At the r2SCAN-D4//ωB97X-D3(BJ) level, the gas-phase dissociation RuO2Br2 → RuOBr2 + O (remark: not checked against measurements; a ground state's spin is unsure) shows a BDE at 0 K of 4.35 eV.
According to r2SCAN+rVV10, the etch step (*Ge)GeH3 + H(g) → *Ge• + GeH4(g) (H• breaking the last Ge-Ge back bond; once the site has reacted with 2 H2) on (2×1) Ge(100) with one hydrogen atom chemisorbed on each atom of the surface dimers (1.28 nm² surface cell) (remark: its k-points omit Γ, so the gap may be too wide) has a calculated gap between the highest occupied and lowest unoccupied levels of the thin slab before reaction, including surface states of 1.49 eV.
At the ωB97X-D3(BJ) level, gaseous Si(SiH3)F3⁺ (doublet, cation of: trifluoro(silyl)silane) shows a d(Si–Si) of 2.680 Å, a centre-to-ligand Si–F distance of 1.550 Å, a F-Si-F angle (at the central atom) of 116 degrees and a F-Si-Si angle (at the central atom) of 102 degrees.
According to HSE06 on r2SCAN geometries, an In atom (bonded to 6 O; 2.74 Å from the defect) at interstitial H (charge -1; as H on metal; nearest metals Zn at 1.8 Å, Ga at 1.8 Å, In at 2.1 Å, In at 2.7 Å and Zn at 3.1 Å) in amorphous InGaZnO4 (remark: such values missed their lab check, which had only other elements; a learned potential made the glass; usually not the lowest form at this charge; the sign means little, as η is near 1) has a ¹¹⁵In quadrupole coupling C_Q (eQV_zz/h) of 69 MHz.